Simulation summary

## bare Cu(111), reaction [C7H7N]H* + Ru(EtCp)2 → [C7H7N]Ru(EtCp)* + EtCpH (Ru(EtCp)2 = bis(ethylcyclopentadienyl)ruthenium) at a full inhibitor layer of p-toluidine (bound by toluidine → C7H8N* + ½ H2; 4.0 per nm²), less one molecule per cell,, 1.48 nm² cell
r2SCAN+rVV10 results
remark: a spectator ligand has slipped on or left its metal
Bader charge on the reacting N atom in the transition state: -1.22 e
Bader charge on the reacting H atom in the transition state: -0.01 e
Bader charge on the reacting Ru atom in the transition state: 0.68 e
Bader charge on the reacting C atom in the transition state: -0.09 e